First-principles data

Within LDA on r2SCAN+rVV10 geometries, a P4mm BaTiO3(001) ferroelectric capacitor with RuO2-terminated SrRuO3(001) top and bottom electrodes in short circuit (17 cation planes thick, ending in BaO, cubic perovskite SrRuO3 strained to fit the film, abrupt single-domain model, with Pb in place of all the outermost cations at its top interface, polarized away from the top interface) (remark: the same calculation in HSE06 missed its lab check; a band edge is near the Fermi level in r2SCAN+rVV10, so carriers may spill into the film) is found to have an E_C − E_F at the interface that the polarisation points away from of 0.62 eV, an n-type Schottky barrier with polarisation pointing towards the interface of 0.00 eV, a hole Schottky barrier height with polarization pointing away from the interface of 1.14 eV and a hole Schottky barrier height with polarization pointing toward the interface of 1.76 eV. Within r²SCAN, an O atom (bonded to 1 In and 2 Ga; 3.58 Å from the defect) at interstitial H (charge +1; as a hydroxyl; nearest metals Zn at 2.4 Å, Ga at 2.5 Å, Ga at 2.5 Å, In at 2.6 Å and In at 3.0 Å) in a-InGaZnO4 at a low density of 5.53 g/cm³ (remark: not checked against measurements; a learned potential made the glass; without the cell's charged background, about 0.2 eV higher per unit of positive charge; with the core hole its sign may differ) is found to have an initial-state oxygen 1s core-electron binding energy minus its mean value in the film without defects of 0.84 eV and an initial-state oxygen 1s core-electron binding energy minus that of the same atom without the defect of 0.00 eV. Pd on the Ti site in cubic titanium monocarbide was studied in GGA-PBEsol (remark: not checked against measurements), where its isotropic elastic dipole (positive for lattice expansion) equals 1.5 eV. An O atom (bonded to 1 In, 2 Ga and 1 Zn at 1.91 to 2.28 Å) in amorphous In-Ga-Zn-O (In:Ga:Zn = 1:2:1) (defect-free, melt-quenched sample 1) was studied in HSE06 on r2SCAN geometries (remark: such values missed their lab check; a learned potential made the glass), where its electric quadrupole coupling constant C_Q of the O-17 nucleus equals 2.29 MHz. An N atom (bonded to 2 C and Si, and to Si of the surface) of intact adsorbed SiH3(NiPr2) on dehydrated amorphous SiO2 with strained, exposed Si sites and 1.4 free OH/nm² (at a coverage of 0.69/nm²) was studied in HSE06 ΔSCF on r2SCAN+rVV10 geometries (remark: its lab check passed, but had no case like this; one small patch, and a learned potential made the glass; the surface is metastable, as it has a lower form; at best metastable, as a reacted form is lower), where its BE(N 1s) relative to E_vac of the surface prior to adsorption (single-line experimental calibration) equals 405.84 eV. Within HSE06 on r2SCAN geometries, Pb on Si's site at the 90° Shockley partial in silicon (Fd-3m, no. 227) (Burgers vector 1/6⟨112⟩, line along ⟨110⟩, glide plane (111), core structure: glide set, with the double-period reconstruction, one defect per 15.4 Å of line) (remark: not checked against measurements) is found to have a ground-state charge of the core-segregated defect with E_F at the middle of the band gap of 0.00 e and a most stable charge state in the bulk with the Fermi level at mid-gap of 0.00 e. Within r2SCAN+rVV10, (cyclopentadienyl)tris(dimethylamido)hafnium adsorbed on a full inhibitor layer of acetic acid (bound by AcOH + OH* → C2H3O2* + H2O; 6.7 per nm²) on amorphous HfO2 with 6.7 OH per 100 Å² of surface (cell footprint 1.19 nm²) (remark: one patch of a glass that a learned potential made) is found to have a shortest distance from the molecule's H to an inhibitor's O of 2.45 angstrom, a vertical position of the precursor's Hf atom relative to the topmost non-hydrogen atom of the unperturbed layer, positive above of 1.8 angstrom and a net Bader charge of the adsorbed molecule of 0.02 e. the reaction Al(CH3)3Cl* + MoOCl3* → Al(CH3)2Cl* + MoO(CH3)Cl3* on Mo(321) was studied in r2SCAN+rVV10//rev-vdW-DF2 (remark: this method puts whole depositions too far uphill), where its ΔE of reaction with adsorbates at infinite separation equals -0.32 eV. A surface Ti atom (bonded to 5 N, and to C of the adsorbate; 0.1 Å below the adsorbate-free surface's top heavy atom; one of 2 alike) beside intact adsorbed CoCp(CO)2 on bare (100) face of TiN (at a coverage of 0.86/nm²) was studied in PBEsol ΔSCF on r2SCAN+rVV10 geometries (remark: its lab check passed, but had no case like this; partly dissociated, with a bond stretched by over 18%; its calibration, in a metal, may not carry over), where its E_B(Ti 2p3/2) (E_F = 0, calibrated to one experimental line) equals 454.83 eV. Within r²SCAN, phosphorus interstitial in amorphous Ti37Al27C36 (optimized from starting points in the largest free-volume pockets, avg. over sites) (remark: a learned potential made the glass) is found to have a local magnetic moment of P at the transition state of the lowest-barrier jump of 0.0 μ_B and a nearest-neighbor distance of P at the saddle point of the lowest-barrier hop of 2.30 angstrom. Within r2SCAN+rVV10 + transition-state theory with a kT/h prefactor, regular network Si-O bond near the interface of a-InGaZnO4 with an a-SiO2 overlayer (0.4 Å into the amorphous InGaZnO4 from interface 1, total charge 0, reaction: Si-O + H2S → Si-SH + H-O) (remark: one path at one site in one model; not checked against measurements) is found to have a log10 of the ZPE-corrected forward rate constant in s⁻¹ at 125 °C of -32.0, a log10 of the ZPE-corrected forward rate constant in s⁻¹ at 400 °C of -13.4, a common logarithm of the zero-point-corrected back-reaction rate in s⁻¹ at 125 °C of -13.2 and a common logarithm of the zero-point-corrected back-reaction rate in s⁻¹ at 400 °C of -2.3. Within r2SCAN-D4//ωB97X-D3(BJ), gaseous IrCl⁺ (quartet, cation of: iridium monochloride) (remark: the doublet is spin-contaminated, so the true gap may differ much) is found to have a doublet–quartet electronic energy gap (E_D − E_Q) of 0.42 eV.